Formula; Space group; Case; Functional; Result; experiment
tetragonal InOScY2; P4/mmm; neutral Y_{In} defect, 30-atom cell; PBEsol; N(E) within ~0.4 eV of EF 0.775 states/eV per atom; -
RaCoO6At; P312; -; HSE12; "calculated minimum direct band gap 3.507 eV; directional harmonic mean hole mass ⟨1/mh*⟩⁻¹ 2.997 m₀"; -
tetragonal Al4TaTi; I-4m2; -; PBEsol; N(E) within ~0.4 eV of EF 0.496 states/eV per atom; -
4H-SiC; P63mc; P substituting for C (site 2 of 2), 1 in 16; r2SCAN; "calculated widest band gap in the vicinity of the Fermi level 1.149 eV; calculated HOMO-LUMO gap 0.000 eV"; undoped SiC (4H, P63mc): band gap 3.1 eV (298 K)